DFT results

A sheet of WMo3O12 (Amm2) (1 layer) was studied in HSE06@PBE (remark: doubtful), where its ionization potential equals 9.18 eV.

the Ge2 Ni1 Pd1(010) surface (Pmc21, orthorhombic) (slab thickness = 6.0 Å) was studied in DFT-PBEsol, where its density of states within about 0.2 eV of the Fermi level equals 0.586 states/eV per atom.

Within PET-OMat-S+D3(BJ) (machine-learned potential), Cd1 Cl2 Hg1 S4 Sb2 (Pmn21, orthorhombic) is found to have a highest zone-centre vibration of the computed cell of 335.1 cm⁻¹ and an energy of mixing from CdSbS2Cl and HgSbS2Cl in the Pnma structure of -0.157 meV/atom.

In1 N3 Sc1 Y1 (I4mm, tetragonal) was studied in SevenNet-0 (machine-learned potential), where its shear modulus (Hill average) equals 87.92 GPa, its Young's modulus (Hill average) equals 223.6 GPa, its elastic constant C11 equals 285.0 GPa, its elastic constant C12 equals 91.76 GPa, its elastic constant C13 equals 111.4 GPa and its elastic constant C33 equals 270.7 GPa.

Bi1 Ga1 Ni2 (Pmn21, orthorhombic) was studied in vdW-DF-C09 (remark: doubtful: it includes the strain energy of another functional's geometry), where its energy of formation equals -0.06 eV per atom.

A neutral Ge-on-Te antisite defect (site 3 of 5) in Ge6 Se1 Te5 (Cm, monoclinic) (36-atom cell, μ_i = μ_i(pure element)) was studied in MACE-MPA-0 (machine-learned potential), where its defect formation energy equals 1.15 eV.

the Co1 Fe2 Ni1(100) surface (Imm2, orthorhombic) (slab thickness = 3.7 Å) was studied in DFT (LDA), where its net moment equals 2.10 μB per atom.

A Cl substitutional on S (site 1 of 6) in Cd1 S6 Zn5 (P3m1, trigonal) (site fraction 1/18) was studied in DFT-PBEsol, where its lattice constant a equals 3.854 Å, its lattice constant c equals 19.13 Å, its mean distance from the doped site to its 4 nearest neighbours equals 2.596 Å and its change in volume per atom equals 2.033 %.

Within RPBE, the Nb1 Se3 Ta1(010) surface (P21/m, monoclinic) (slab thickness = 3.4 Å) (remark: doubtful: it includes the strain energy of another functional's geometry) is found to have a surface energy of 0.41 J/m².

Within DFT (LDA), Nb2Mo2S3Se2Te3 (Pm) is found to have a density of states within about 0.4 eV of the Fermi level of 0.437 states/eV per atom.

Within DFT-PBE, a two-dimensional (2D) nanosheet of Ga2 In1 S1 Se2 (Cm, monoclinic) (2 ML) (remark: doubtful) is found to have an ionization potential of 5.40 eV.

A two-dimensional (2D) nanosheet of Mo2 S2 Se4 W1 (Cm, monoclinic) (layer count 1) was studied in PBE+D3(BJ), where its ionization potential equals 5.37 eV.

the Mg2 S1 Se1(11-20) surface (P3m1, trigonal) (slab thickness = 8.3 Å) was studied in DFT-PBEsol, where its electron affinity equals 3.15 eV.

Cd4 Mg2 Pd1 Pt1 (Pmm2, orthorhombic) was studied in DFT-PBE, where its volume equals 18.9 Å³ per atom.

A two-dimensional (2D) nanosheet of Mg1 O2 Sn1 (Aem2, orthorhombic) (2 ML) was studied in rVV10, where its ionization potential equals 5.08 eV.

Within DFT-r2SCAN, the (100) surface of SrAuSi3 (I4mm) (6.7 Å film) (remark: doubtful) is found to have a density of states within about 0.2 eV of the Fermi level of 0.483 states/eV per atom.

Within DFT-PBE, a two-dimensional (2D) nanosheet of C1 Ge1 Pb1 Te1 (P3m1, trigonal) (2 ML) (remark: doubtful) is found to have a work function of 4.10 eV.

Within DFT (LDA), a two-dimensional (2D) nanosheet of Sb2 Sn1 Te4 (R-3m, rhombohedral) (2 ML) is found to have an ionization potential of 4.80 eV.

the Al2 Ga2 Ge1 O8(001) surface (C2/m, monoclinic) (slab thickness = 22.9 Å) was studied in HSE06@PBE, where its calculated smallest direct gap equals 3.377 eV.

Co1 Ge2 Mo1 (P21, monoclinic) was studied in DFT-PBEsol, where its density of states within about 0.2 eV of the Fermi level equals 0.866 states/eV per atom.

Within DFT (LDA), Li2Si (R-3m) (remark: doubtful: it includes the strain energy of another functional's geometry) is found to have an energy of formation of -0.25 eV per atom.

The (0001) surface plane of low quartz (SiO2) (slab thickness = 9.1 Å) was studied in DFT-PBEsol, where its surface energy equals 2.37 J/m². In experiments on SiO2 (quartz, P3121), the mean surface energy is 0.78 J/m² (powder).

An Al substitutional on Zn in LN-type ZnTiO3 (with 25% aluminum) was studied in mBJ, where its net spin moment of the cell equals 1 μB and its largest spin moment on one atom equals 0.419 μB.

the Ge2 Si2 Ti1 Zr1(100) surface (C2, monoclinic) (slab thickness = 8.7 Å) was studied in DFT-PBE, where its density of states within about 0.2 eV of the Fermi level equals 0.459 states/eV per atom.